DFT results

| Crystal | Symmetry | Theory | Remark | Result |
|---|---|---|---|---|
| Pr₃(BO₃)₂Cl₃ | No. 176 | r2SCAN shifted to the HSE06 gap | 4f levels left out | energy at which direct absorption first reaches 1 per micrometre 6.55 eV; calculated absorption onset relative to the band gap 0.20 eV; energy at which direct absorption first reaches 10 per micrometre 6.80 eV; direct optical absorption coefficient α at λ = 589 nm 0.00 per μm; ideal solar conversion efficiency of a 0.5 micron thick PV cell without phonon-assisted absorption 0.0 % |
| MnIr₄Al₃ | No. 47 | r2SCAN meta-GGA | - | orbital-resolved DOS at E_F for Mn 3d (eV⁻¹ per Mn atom) 0.35; orbital-resolved DOS at E_F for Ir 5d (eV⁻¹ per Ir atom) 0.28; orbital-resolved DOS at E_F for Al 3p (eV⁻¹ per Al atom) 0.055 |
| V₃PtN | No. 12 | r2SCAN meta-GGA | - | average volume of vanadium atoms by Bader partitioning 10.2 Å^3; average volume of platinum atoms by Bader partitioning 19.9 Å^3; average volume of nitrogen atoms by Bader partitioning 9.3 Å^3 |
| Rb2POF5 | I4mm | r2SCAN meta-GGA | - | ab-plane hole mass 5.3 m_0 |